r2SCAN+rVV10 predicts that a single layer of SnS-type SiGeSeTe with Si and Se in the upper sublayer and Ge and Te in the lower sublayer (polar input structure, geometry optimized) (remark: not checked against measurements; another form is lower than the polar one) has a lattice constant along the armchair axis of 4.679 Å, a lattice constant along the zigzag axis of 3.872 Å, a thickness between its outer atomic planes of 2.60 Å, a polar displacement of the metals along the armchair axis of 0.568 Å and an electrostatic potential step (vacuum above minus below) of -0.439 V. DFT (r2SCAN) gives monolayer Pb2SSe in the SnS structure, Pb and S on top, Pb and Se at the bottom (polar input structure, geometry optimized) (remark: not checked against measurements) a lattice constant along the armchair axis of 4.353 Å, a lattice constant along the zigzag axis of 4.296 Å, a thickness between its outer atomic planes of 2.85 Å, a polar displacement of the metals along the armchair axis of 0.164 Å, an in-plane 2D polarization of 122 pC/m and an electrostatic potential step (vacuum above minus below) of 0.094 V.